Computed values

crystal	symmetry	system	method	result
InAu₃	#59	+1.5% (001) biaxial strain	SOGGA	average DOS within approximately ±0.2 eV of the Fermi level 0.323 states/eV per atom; avg. in-plane stress (+ = tension) 1.856 GPa
Al₃CuNiPdZr₃	#174	(11-20)-plane biaxial strain: +1.5%, cell clamped out of plane	HSEsol+SOC	average DOS within approximately ±0.2 eV of the Fermi level 0.435 states/eV per atom
Co₂Zr₂Sc₃	#12	at a pressure of 4 GPa	DFT-PBEsol	average DOS within approximately ±0.2 eV of the Fermi level 1.077 states/eV per atom
CrPbF₆	#166	-	rSCAN	average DOS within approximately ±0.2 eV of the Fermi level 0.651 states/eV per atom; spin polarisation of the electronic states near the Fermi level 100 %; largest local spin magnetic moment μ_spin 2.036 μ_B
Pd₂Co₃Si₅	#123	at the lattice parameters of Co₃Ni₂Si₅	DFT (LDA)	average DOS within approximately ±0.2 eV of the Fermi level 0.616 states/eV per atom
In₂Au₅Pd	#25	-	r²SCAN-L	average DOS within approximately ±0.2 eV of the Fermi level 0.311 states/eV per atom
Ta₃TiC₃Si	#160	-	DFT-r2SCAN	average DOS within approximately ±0.2 eV of the Fermi level 0.442 states/eV per atom
Si₂C₃	#44	at a pressure of 1 GPa	rev-vdW-DF2	average DOS within approximately ±0.2 eV of the Fermi level 0.155 states/eV per atom